Simulation summary

Within GGA-PBE, trirutile NiTa2O6 (remark: of the electrons alone, at long wavelengths) is found to have a refractive index of 2.57 and a birefringence of 0.0696.
rynersonite (CaTa2O6) (geometry: r2SCAN) was studied in r2SCAN with independent particles and G0W0's gap, at long wavelengths, where its refractive index equals 2.04 and its birefringence equals 0.0746.
wulfenite (PbMoO4) [I41/a] was studied in r²SCAN (remark: of the electrons alone, at long wavelengths), where its refractive index equals 2.22 and its birefringence equals 0.0887. In experiments on PbMoO4 (I41/a), the refractive index is 2.36 (at 632.8 nm) and the size of the birefringence is 0.122 (wulfenite, at 589 nm).
Within r2SCAN+rVV10 with independent particles and G0W0's gap, at 589 nm, rock-salt NaI (structure relaxed with r2SCAN+rVV10) is found to have a refractive index of 1.78 and a birefringence of 0.000. Experimentally, NaI (Fm-3m) has a refractive index of 1.774 (cubic, at 589 nm).